Within optB88-vdW//rev-vdW-DF2, the cleavage of CH3C* into CH3* and a carbon adatom on the Si/Ti-terminated (131) facet of C54-phase TiSi2 (axis convention a < b < c) (remark: the same calculation in rev-vdW-DF2 missed its lab check; the surface itself rearranges) is found to have an activation energy from the adsorbed reactant of 1.35 eV.
the reaction Mo(acac)2* → Mo(acac)* + acac* on Mo(321) (acac: acetylacetonate) was studied in rev-vdW-DF2 (remark: this method missed its lab check; an earlier saddle may be higher), where its activation energy from the adsorbed reactant equals 0.38 eV.
H transfer from adsorbed SiH2Cl to the Ni/Si-terminated NiSi(010) surface (unit cell with b < a < c) to give SiHCl* and H* was studied in rev-vdW-DF2 (remark: this method missed its lab check; the barrier may be too low, as DFT didn't follow the whole path), where its activation energy from the adsorbed reactant equals 0.26 eV.
Within optB88-vdW//rev-vdW-DF2, transfer of C2H4 from adsorbed Rh(C2H4) to the Rh(111) surface, leaving a Rh adatom (remark: the same calculation in rev-vdW-DF2 missed its lab check) is found to have an activation energy from the adsorbed reactant of 0.52 eV.
bond scission in SiH3* yielding SiH2* + H* on hexagonal MoSi2(10-11) terminated by Si atoms was studied in RPBE//rev-vdW-DF2, where its activation energy from the adsorbed reactant equals 0.00 eV.
the reaction Ru(cymene)(chd)* → Ru(cyclo[CH2CHCHCHCHCH])(cymene)* + H* on Ru(0001) precovered with 5.0 H per nm² (1.59 nm² cell, chd: 1,3-cyclohexadiene, cymene: p-cymene) was studied in r2SCAN+rVV10//rev-vdW-DF2 (remark: the same calculation in rev-vdW-DF2 missed its lab check on clean surfaces' barriers; the search may have missed a lower arrangement of the layer), where its activation energy from the adsorbed reactant equals 0.94 eV and its transition-state energy relative to that on the clean surface, both referenced to the gas phase equals 0.18 eV.
Within RPBE//rev-vdW-DF2, the reaction tmm* → CH2C(CH)CH2* + H* on Mo/N-terminated β-Mo2N(001) (tmm: trimethylenemethane) (remark: the program warned about an electronic state) is found to have an activation energy from the adsorbed reactant of 0.67 eV.
Within rev-vdW-DF2, C4* (star) → CCC* + C* on Ir(211) (star-C4: three bare carbon atoms around a fourth) (remark: this method missed its lab check; the surface itself rearranges) is found to have an activation energy from the adsorbed reactant of 0.77 eV.
the dissociation of adsorbed COOH into adsorbed CO2 and H on the Al/Ir-terminated IrAl(110) surface was studied in r2SCAN+rVV10//rev-vdW-DF2 (remark: the same calculation in rev-vdW-DF2 missed its lab check), where its activation energy from the adsorbed reactant equals 1.01 eV.
Within r2SCAN+rVV10//rev-vdW-DF2, *CH3I → *CH3 + *I on NiSi2(111) (Si-terminated) (remark: the same calculation in rev-vdW-DF2 missed its lab check) is found to have an activation energy from the adsorbed reactant of 0.60 eV and a transition-state energy referenced to the vapor-phase reactant of 0.20 eV.
the elementary step cyclo[CCHCHCHCH]_ads → CHCHCHCCH_ads at the Hf/N-terminated HfN(100) surface was studied in r2SCAN+rVV10//rev-vdW-DF2 (remark: the same calculation in rev-vdW-DF2 missed its lab check; the program warned about an electronic state), where its activation energy from the adsorbed reactant equals 1.88 eV.
the reaction CH3CH(CH3)CH3* → CH3C(CH3)CH3* + H* on N/Ti-terminated TiN(100) was studied in optB88-vdW//rev-vdW-DF2 (remark: the same calculation in rev-vdW-DF2 missed its lab check), where its activation energy from the adsorbed reactant equals 1.62 eV and its transition-state energy referenced to the vapor-phase reactant equals 1.10 eV.